Simulation summary

FeNiGaAl (F-43m)
functional: r2SCAN meta-GGA
real part ε_1 of the complex permittivity for 633 nm light: -4.9
dielectric loss factor ε″ at 633 nm wavelength: 23

SrPd₂Ag₄ (#139)
functional: r2SCAN meta-GGA
real part ε_1 of the complex permittivity for 633 nm light: -8.8
dielectric loss factor ε″ at 633 nm wavelength: 13

Ca₄Zn (#114)
functional: r2SCAN meta-GGA
real part ε_1 of the complex permittivity for 633 nm light: -9.1
dielectric loss factor ε″ at 633 nm wavelength: 5.1

MgNiIn4 (Cmcm)
functional: r2SCAN meta-GGA
real part ε_1 of the complex permittivity for 633 nm light: -19
dielectric loss factor ε″ at 633 nm wavelength: 32

BaAu₅Sn₂ (#71)
functional: r2SCAN meta-GGA
real part ε_1 of the complex permittivity for 633 nm light: -5.4
dielectric loss factor ε″ at 633 nm wavelength: 23

ordered Hf₁.₅Zr₀.₅Cu (#99)
functional: r2SCAN meta-GGA
real part ε_1 of the complex permittivity for 633 nm light: 1.8
dielectric loss factor ε″ at 633 nm wavelength: 19

SrPt₂P (#180)
functional: r2SCAN meta-GGA
real part ε_1 of the complex permittivity for 633 nm light: 4.6
dielectric loss factor ε″ at 633 nm wavelength: 19

VCrRuGa (#216)
functional: r2SCAN meta-GGA
real part ε_1 of the complex permittivity for 633 nm light: 16
dielectric loss factor ε″ at 633 nm wavelength: 22

Ba2NiCuIn6 (R-3m)
functional: r2SCAN meta-GGA
real part ε_1 of the complex permittivity for 633 nm light: -15
dielectric loss factor ε″ at 633 nm wavelength: 24

Ca₂Au₃Ga₅ (#72)
functional: r2SCAN meta-GGA
real part ε_1 of the complex permittivity for 633 nm light: -8.2
dielectric loss factor ε″ at 633 nm wavelength: 15

CaPdCuP₂ (#119)
functional: r2SCAN meta-GGA
real part ε_1 of the complex permittivity for 633 nm light: 1.1
dielectric loss factor ε″ at 633 nm wavelength: 17

NiCu₃ (#221)
functional: r2SCAN meta-GGA
real part ε_1 of the complex permittivity for 633 nm light: -6.3
dielectric loss factor ε″ at 633 nm wavelength: 20

ZrRuAl (#62)
functional: r2SCAN meta-GGA
real part ε_1 of the complex permittivity for 633 nm light: 2.2
dielectric loss factor ε″ at 633 nm wavelength: 23

VMnRu₄Si₂ (#166)
functional: r2SCAN meta-GGA
real part ε_1 of the complex permittivity for 633 nm light: 23
dielectric loss factor ε″ at 633 nm wavelength: 29

Cu₄Au₂Al (#139)
functional: r2SCAN meta-GGA
real part ε_1 of the complex permittivity for 633 nm light: -11
dielectric loss factor ε″ at 633 nm wavelength: 9.8

MgIn2As2 (P63/mmc)
functional: r2SCAN meta-GGA
real part ε_1 of the complex permittivity for 633 nm light: 20
dielectric loss factor ε″ at 633 nm wavelength: 7.4